Simulation summary

With r2SCAN+rVV10, we obtain for CCl4 (space group P21/c) a shear modulus of 5.2 GPa, a Young's modulus of 13.1 GPa, a Poisson ratio of 0.25, a density of 2.13 g/cm³, a hydrostatic bulk modulus of 8.5 GPa and a universal anisotropy index of 0.80. Calculations on In2ZnRh2 (space group P4/mbm) with r²SCAN yield a shear modulus of 48.4 GPa, a Young's modulus of 130 GPa, a Poisson ratio of 0.35, a density of 9.67 g/cm³, a hydrostatic bulk modulus of 141 GPa and a universal anisotropy index of 0.74. Calculations on quadruple perovskite Mn4Cu3CeO12 with r2SCAN+U yield a shear modulus of 87.3 GPa, a Young's modulus of 230 GPa, a Poisson ratio of 0.32, a density of 6.28 g/cm³, a hydrostatic bulk modulus of 213 GPa and a universal anisotropy index of 0.13. Calculations on La2Cu6Si3 (space group P-62m) with r²SCAN yield a shear modulus of 37.1 GPa, a Young's modulus of 99.0 GPa, a Poisson ratio of 0.34, a density of 6.53 g/cm³, a hydrostatic bulk modulus of 100 GPa and a universal anisotropy index of 0.05.